First-principles data

We ran r2SCAN+rVV10 on C6H6N4NiS2 in P212121, #19 and found that its E_form is 0.03 eV atom⁻¹. When Ru2Ca2Si2B in C2/m, #12 is calculated with r2SCAN meta-GGA, the average Bader volume per Ca atom is 13.4 Å³, the average Bader volume per Ru atom is 22.3 Å³, the average Bader volume per Si atom is 19.9 Å³ and the average Bader volume per B atom is 13.2 Å³. When NiSrBaGe in R3m, #160 is calculated with r2SCAN+rVV10, the average net Bader charge per Ba atom is 0.90 e, the average net Bader charge per Sr atom is 0.89 e, the average net Bader charge per Ni atom is -0.66 e and the average net Bader charge per Ge atom is -1.13 e. We ran r2SCAN+U on PuFeLiO6 in P42nm, #102 and found that its E_form is -1.89 eV atom⁻¹. We ran r2SCAN meta-GGA on FeRu2Si in P4/mmm, #123 and found that its ħω_p (intraband, unscreened) is 4.99 eV, its minimum unscreened plasma energy over polarizations is 2.34 eV, its lowest plasmon excitation energy is 20.46 eV, its opaque-surface solar absorptance α_sol is 44 %, its luminous transmittance T_lum for a 10 nm thin film is 15 % and its width of the hyperbolic frequency range is 0.37 eV. We ran r2SCAN+rVV10 on AuSrBaI in R3m, #160 and found that its E_form is -1.17 eV atom⁻¹. We ran r2SCAN+U on SnMn4H2Si4B2O18 in P-1, #2 and found that its average Bader volume per Mn atom is 11.0 Å³, its average Bader volume per Sn atom is 9.6 Å³, its average Bader volume per H atom is 1.5 Å³, its average Bader volume per Si atom is 2.8 Å³, its average Bader volume per B atom is 1.2 Å³ and its average Bader volume per O atom is 15.0 Å³. When WSr3O5Cl2 in Cmcm, #63 is calculated with r2SCAN shifted to the HSE06 gap, the refractive index n (λ → ∞) is 1.83, the high-frequency dielectric constant is 3.34, the 589 nm refractive index is 1.86, the long-wavelength birefringence is 0.031, the birefringence Δn at 589 nm is 0.036 and the reciprocal dispersive power is 41. When PaNaRbBr6 in P-31c, #163 is calculated with r2SCAN+rVV10, the bromine electric field gradient (EFG) asymmetry parameter is 0.42, the Br quadrupolar coupling constant CQ (absolute value) is 55.8 MHz and the Br NQR frequency ν_NQR (highest line) is 28.7 MHz. When PdPbRb2F6 in Fm-3m, #225 is calculated with r2SCAN meta-GGA, the computed band-gap energy is 1.78 eV. When ordered Sc2In0.5Al0.5N in P-6m2, #187 is calculated with r2SCAN meta-GGA (remark: metallic, and in good metals electrons carry most of the heat), the B/G is 1.40, the longitudinal wave speed cL is 7.05 km/s, the speed of sound (transverse waves) is 4.27 km/s, the average speed of sound is 4.71 km/s, the Debye temperature TD is 550 K and the minimum lattice thermal conductivity is 1.3 W/(m·K). When SrZn(SeO4)2 in R-3 is calculated with r2SCAN meta-GGA, the electron density-of-states effective mass is 0.47 m_e, the conduction band effective density of states Nc at 300 K is 8.2e+18 cm⁻³, the ΔE to next CB is 1.45 eV, the effective mass of a hole (m*h) is 5.7 m_e, the density of states effective mass of holes is 21 m_e and the effective density of states in the valence band at 300 K is 2.4e+21 cm⁻³. We ran r2SCAN meta-GGA on Co6Hf2B in P4/mmm, #123 and found that its V/N is 11.8 Å³/atom. We ran r2SCAN meta-GGA on SnIn5Sr2 in I4mm, #107 and found that its wavelength of the dip in reflectivity is 540 nm and its reflectance at the dip is 60 %. When La2SiTe in R-3m, #166 is calculated with r2SCAN+rVV10 (remark: metallic, and in good metals electrons carry most of the heat), the B/G is 1.72, the longitudinal wave speed cL is 4.26 km/s, the speed of sound (transverse waves) is 2.44 km/s, the average speed of sound is 2.71 km/s, the Debye temperature TD is 253 K and the minimum lattice thermal conductivity is 0.50 W/(m·K). We ran r2SCAN meta-GGA on ordered Mg0.5Zn0.5F2 in Pnc2, #30 and found that its 3d orbital population per Zn atom (occupied states) is 10, its mean energy of the filled zinc 3d states measured from the valence band edge is -2.74 eV, its 2p orbital population per F atom (occupied states) is 5.8 and its mean energy of the filled fluorine 2p states measured from the valence band edge is -2.60 eV. We ran r2SCAN meta-GGA on Pd3V in P63/mmc, #194 and found that its R(450 nm) is 61 %, its R(550 nm) is 63 %, its R(633 nm) is 63 % and its R(650 nm) is 63 %. We ran r2SCAN+rVV10 on TiMnCs2Te4 in Fddd, #70 and found that its E_hull is 12 meV atom⁻¹, its E_coh is 3.52 eV atom⁻¹, its mass per unit volume is 4.54 g/cm³ and its formation energy per atom including spin-orbit coupling is -1.019 eV atom⁻¹. We ran r2SCAN+rVV10 on Rb2Mn3S4 in Ibam and found that its energy separation to the next valence band of the same spin is 0.18 eV. We ran r2SCAN meta-GGA on AlMo in Fd-3m, #227 and found that its average Bader volume per Mo atom is 20.1 Å³ and its average Bader volume per Al atom is 9.7 Å³. When Ga2TeS2 in Cc, #9 is calculated with r2SCAN shifted to the HSE06 gap, the computed onset energy in excess of the band gap Eg is 0.11 eV, the direct-transition absorption onset at α = 10 × 10⁴ cm⁻¹ is 2.67 eV, the α at 589 nm (direct transitions only) is 7.2 per μm and the ideal PCE at 0.5 μm absorber thickness (direct transitions only) is 28.2 %. When HoAu in Cmcm is calculated with r2SCAN meta-GGA, the unscreened plasma frequency is 3.99 eV, the root-mean-square Fermi velocity is 4.75 ×10⁵ m/s, the ρ0λ product is 15.7 ×10⁻¹⁶ Ω m², the ħω_p,min is 3.74 eV, the largest principal value of ωp is 4.18 eV and the product of bulk resistivity and mean free path (ρ0λ) along the optimal axis is 14.3 ×10⁻¹⁶ Ω m². We ran r2SCAN meta-GGA on Co13Ir2 in P-1 and found that its average net Bader charge per Co atom is 0.12 e and its average net Bader charge per Ir atom is -0.76 e. When Pt9Mn2W in P4/mmm, #123 is calculated with r2SCAN meta-GGA, the W-site Vzz is 2.55 ×10²¹ V/m², the tungsten electric field gradient (EFG) asymmetry parameter is 0.00, the Mn-site Vzz is 0.57 ×10²¹ V/m², the manganese electric field gradient (EFG) asymmetry parameter is 0.00, the Mn quadrupolar coupling constant CQ (absolute value) is 4.55 MHz and the Mn NQR frequency ν_NQR (highest line) is 1.36 MHz.